[r²SCAN] CsKIn2I4 (No. 10), neutral point defect V_In (site 2 of 2), 32-atom host supercell: mean outward shift of the defect site's first shell of neighbours = 0.016 Å, largest shift of a host atom = 0.244 Å
[r²SCAN] CdZnSnSe4 (No. 82), neutral point defect V_Sn, 35-atom host supercell: mean outward shift of the defect site's first shell of neighbours = -0.538 Å, largest shift of a host atom = 2.004 Å
[r²SCAN] CaAg2Ge2 (I4/mmm), neutral Ge-on-Ag antisite, 25-atom cell: mean outward shift of the defect site's first shell of neighbours = -0.045 Å, largest shift of a host atom = 0.087 Å
[r²SCAN] Rh3Pt5 (No. 5), neutral point defect Rh_Pt (next to 4 Pt and 8 Rh), 32-atom host supercell: mean outward shift of the defect site's first shell of neighbours = -0.020 Å, largest shift of a host atom = 0.025 Å
[r²SCAN] FeCoPd2 (No. 139), neutral point defect V_Pd, 32-atom host supercell: mean outward shift of the defect site's first shell of neighbours = -0.055 Å, largest shift of a host atom = 0.079 Å
[r²SCAN+rVV10] WMo2VTe8 (P3m1), neutral Te vacancy (site 4 of 8), 36-atom cell: mean outward shift of the defect site's first shell of neighbours = 0.472 Å, largest shift of a host atom = 1.736 Å
[r²SCAN] BaPd2Al5 (Immm), neutral Ba vacancy, 32-atom cell: mean outward shift of the defect site's first shell of neighbours = -0.043 Å, largest shift of a host atom = 0.118 Å
[r²SCAN] Co2Pd (No. 189), neutral point defect Co_Pd, 36-atom host supercell: mean outward shift of the defect site's first shell of neighbours = -0.057 Å, largest shift of a host atom = 0.083 Å
[r²SCAN] In7P2As2Sb3 (I-4m2), neutral As vacancy, 28-atom cell: mean outward shift of the defect site's first shell of neighbours = -0.127 Å, largest shift of a host atom = 1.054 Å
[r²SCAN] Hf6TiC5N2 (No. 8), neutral point defect V_Hf (site 4 of 6), 42-atom host supercell: mean outward shift of the defect site's first shell of neighbours = 0.120 Å, largest shift of a host atom = 0.125 Å
[r²SCAN] HfAg3 (No. 129), neutral point defect V_Hf, 32-atom host supercell: mean outward shift of the defect site's first shell of neighbours = -0.074 Å, largest shift of a host atom = 0.304 Å
[r²SCAN] SrZnSb2 (No. 139), neutral point defect V_Sr, 40-atom host supercell: mean outward shift of the defect site's first shell of neighbours = -0.040 Å, largest shift of a host atom = 0.120 Å
[r²SCAN] Cs2RbGaF6 (No. 225), neutral point defect V_Rb, 40-atom host supercell: mean outward shift of the defect site's first shell of neighbours = 0.011 Å, largest shift of a host atom = 0.347 Å
[r²SCAN] K2MnI5 (No. 107), neutral point defect V_Mn, 32-atom host supercell: mean outward shift of the defect site's first shell of neighbours = 0.133 Å, largest shift of a host atom = 1.312 Å
[r²SCAN] Y4Rh3Bi8 (No. 115), neutral point defect Y_Rh (site 2 of 3), 30-atom host supercell: mean outward shift of the defect site's first shell of neighbours = 0.133 Å, largest shift of a host atom = 0.243 Å
[r²SCAN] V2MoCr (No. 123), neutral vanadium-on-molybdenum antisite defect, 32-atom host supercell: mean outward shift of the defect site's first shell of neighbours = -0.002 Å, largest shift of a host atom = 0.036 Å
[r²SCAN] Ta3Mo (P-1), neutral Ta vacancy (site 3 of 3), 32-atom cell (remark: doubtful: the result may have an error that comes from the set-up or the analysis): mean outward shift of the defect site's first shell of neighbours = -0.042 Å
[r²SCAN] V15Pt (No. 221), neutral point defect Vac_V (site 1 of 4), 32-atom host supercell: mean outward shift of the defect site's first shell of neighbours = -0.177 Å, largest shift of a host atom = 0.177 Å
[r²SCAN] Rb2NbSeCl5 (No. 107), neutral point defect V_Nb, 36-atom host supercell: mean outward shift of the defect site's first shell of neighbours = -0.380 Å, largest shift of a host atom = 2.334 Å
[r²SCAN] Li2ScMnS4 (No. 10), neutral point defect V_S (next to 3 Li, 2 Mn and 1 Sc), 32-atom host supercell: mean outward shift of the defect site's first shell of neighbours = 0.226 Å, largest shift of a host atom = 0.353 Å
[r²SCAN] dolomite-type MnB2SnO6, neutral point defect Sn_Mn, 40-atom host supercell: mean outward shift of the defect site's first shell of neighbours = 0.141 Å, largest shift of a host atom = 0.157 Å
[r²SCAN] Ca3PdIn3Ge2 (No. 157), neutral point defect V_In, 27-atom host supercell: mean outward shift of the defect site's first shell of neighbours = -0.019 Å, largest shift of a host atom = 0.191 Å
[r²SCAN] ordered CdS0.75Se0.25 (No. 115), neutral point defect V_S (site 2 of 2), 32-atom host supercell: mean outward shift of the defect site's first shell of neighbours = -0.257 Å, largest shift of a host atom = 0.732 Å
[r²SCAN] rock-salt NaCl (Fm-3m), neutral Na vacancy, 32-atom cell: mean outward shift of the defect site's first shell of neighbours = 0.078 Å, largest shift of a host atom = 0.078 Å
[r²SCAN] Mg2RhAl3 (No. 194), neutral point defect Mg_Rh, 36-atom host supercell: mean outward shift of the defect site's first shell of neighbours = 0.129 Å, largest shift of a host atom = 0.137 Å
[r²SCAN] Sr2IrCu3Ga4 (No. 115), neutral point defect V_Cu (4-fold site), 30-atom host supercell: mean outward shift of the defect site's first shell of neighbours = -0.125 Å, largest shift of a host atom = 0.201 Å
[r²SCAN] Y4PdS2 (No. 63), neutral point defect V_Pd, 28-atom host supercell: mean outward shift of the defect site's first shell of neighbours = -0.001 Å, largest shift of a host atom = 0.126 Å
[r²SCAN] SrCu2Se2 (No. 164), neutral point defect V_Cu, 45-atom host supercell: mean outward shift of the defect site's first shell of neighbours = 0.031 Å, largest shift of a host atom = 0.065 Å
[PBEsol] NaPSe3 (P-1), neutral Se vacancy (site 1 of 3), 30-atom cell: mean outward shift of the defect site's first shell of neighbours = -0.043 Å, largest shift of a host atom = 0.622 Å
[r²SCAN] MgHgZn2Te4 (R3m), neutral Zn vacancy (site 2 of 2), 32-atom cell: mean outward shift of the defect site's first shell of neighbours = -0.083 Å, largest shift of a host atom = 0.144 Å
[r²SCAN] Cu2InGaO4 (No. 164), neutral point defect V_O (next to 1 Cu and 3 Ga), 32-atom host supercell: mean outward shift of the defect site's first shell of neighbours = -0.129 Å, largest shift of a host atom = 0.440 Å
[r²SCAN] WTiO4 (No. 4), neutral point defect V_O (site 4 of 4), 24-atom host supercell: mean outward shift of the defect site's first shell of neighbours = -0.005 Å, largest shift of a host atom = 0.122 Å